With PET-OMat-S (machine-learned potential), we obtain for CoAu2CuIn2 in P3m1 a volume per atom of 17 A^3/atom. Calculations on tetragonal Cd2 Ga1 Li1 S4 in No. 121 with HSE yield a volume per atom of 23 A^3/atom. Calculations on stannite Cu<sub>2</sub>CdSnTe<sub>4</sub> with PBEsol+D3 (remark: doubtful: it includes the strain energy of another functional's geometry) yield a ΔH<sub>f</sub> of -0.1 eV atom⁻¹. With revTPSS, we obtain for orthorhombic Au2 Mo1 in No. 63 (remark: doubtful: it includes the strain energy of another functional's geometry) a ΔH<sub>f</sub> of 0.3 eV atom⁻¹.